We ran r²SCAN on BaIrAl4 [Pmma] and found that its elastic stiffness constant C11 is 124 GPa, its elastic stiffness constant C12 is 51.7 GPa, its elastic stiffness constant C13 is 27.9 GPa, its elastic stiffness constant C22 is 141 GPa, its elastic stiffness constant C23 is 35.5 GPa and its elastic stiffness constant C33 is 79.6 GPa.
We ran r²SCAN on hexagonal Mg₂Ni₃Rh [No. 194] and found that its net magnetic moment μ is 0.25 μ_B/atom.
We ran r²SCAN on orthorhombic CoHfPtRh [No. 47] and found that its colour parameter L* is 78, its a* value is 0.00, its CIELAB b* (+ yellow, − blue) is -3 and its CIELAB chroma C* is 3.
We ran r²SCAN on Y8CuGe5 [I-4] and found that its formation energy is -0.83 eV per atom.
When Mg2RhPt3Si4 [P-4m2] is calculated with r²SCAN, the worst-axis ρ0λ is 33.4 ×10⁻¹⁶ Ω m².
We ran r²SCAN on orthorhombic Cr₆IrRh₅ [No. 71] and found that its chromium 3d density of states at the Fermi energy per eV per chromium atom is 0.95, its rhodium 4d density of states at the Fermi energy per eV per rhodium atom is 0.71 and its iridium 5d density of states at the Fermi energy per eV per iridium atom is 0.76.
When MnFe2 [Immm] is calculated with r²SCAN, the mean Bader basin volume V_Bader of Mn is 11.9 Å^3 and the mean Bader basin volume V_Bader of Fe is 12.8 Å^3.
When triclinic GdPS₂Se₂ [No. 2] is calculated with r²SCAN+rVV10, the average volume per atom is 25.0 Å^3/atom.